Calculated properties

MoOI$_3$(ads) → MoOI$_2$(ads) + I(ads) on tetragonal MoSi$_2$(110) (Mo/Si termination)
functional: rev-vdW-DF2
Mo-I bond length in the transition state (breaking bond): 3.82 Å
ν$_{imag}$ of the transition state (magnitude, slab frozen): 17 1/cm
net atomic Bader charges summed over the adsorbate in the transition state: -1.08 e
ZPE correction to E$_a$,fwd: 0.00 eV

Mo(HI)(NH)I* dissociation to Mo(NH)I* + HI* on β-Mo$_2$N(001) (Mo/N termination)
functional: rev-vdW-DF2
Mo-I bond length in the transition state (breaking bond): 3.39 Å
ν$_{imag}$ of the transition state (magnitude, slab frozen): 28 1/cm
net atomic Bader charges summed over the adsorbate in the transition state: -0.66 e
ZPE correction to E$_a$,fwd: -0.02 eV